r²SCAN+rVV10 gives P2S8Ti3 [No. 164] an average volume per atom of 22.6 Å3/atom.
r2SCAN predicts that CuMg8Pt2 [No. 71] has an average volume per atom of 18.2 Å3/atom.
r2SCAN predicts that CoRbRhSe3 [No. 11] has an average volume per atom of 24.2 Å3/atom.
r2SCAN gives Al4Fe5Ga [No. 123] an average volume per atom of 12.8 Å3/atom.
r²SCAN+rVV10 predicts that cesium sodium gadolinium chloride double perovskite has an average volume per atom of 30.6 Å3/atom.
r²SCAN+rVV10 predicts that I8K2Pb3 [No. 12] has an average volume per atom of 46.4 Å3/atom.
r2SCAN predicts that Ti3Nb2Si4 [P21/c] has an average volume per atom of 15.1 Å3/atom.
r2SCAN predicts that MgRuY3 [No. 69] has an average volume per atom of 26.2 Å3/atom.
r²SCAN+rVV10 predicts that Hg2ReO5(OH) [Cm] has an average volume per atom of 15.4 Å3/atom.
r2SCAN predicts that CaCo2Si3 [No. 63] has an average volume per atom of 14.2 Å3/atom.
r2SCAN predicts that K2NpO6Th [No. 225] has an average volume per atom of 16.6 Å3/atom.
r2SCAN predicts that CSc4Se [No. 15] has an average volume per atom of 20.1 Å3/atom.